{"formula": "InGaZnO4 in the amorphous state", "case": "Ga atom (neighbours O at 1.95, 1.97, 2.05, 2.07 and 2.07 Å; H at 1.70 Å; nearest metal Ga at 3.02 Å; 1.7 Å from the defect) at interstitial H (charge -1; as H on metal; nearest metals Ga at 1.7 Å, Zn at 1.8 Å, Ga at 2.9 Å, Zn at 2.9 Å and Ga at 3.2 Å)", "xc": "HSE06 ΔSCF on r2SCAN geometries", "remark": "not checked against measurements; a learned potential made the glass; usually not the lowest form at this charge; without the cell's charged background, about 0.2 eV higher per unit of positive charge", "Ga 2p core-level binding energy shift relative to the Ga average in the defect-free film [eV]": -0.34}